With DFT (r2SCAN), we obtain for the tetragonal Fe8Ni (101) surface (I4/mmm, tetragonal) a specific surface energy of 2.54 J/m². Calculations on orthorhombic RbCdCl3 (Pnma, orthorhombic) with hybrid DFT (HSE06) yield a computed smallest direct band-gap energy Eg,dir of 5.24 eV.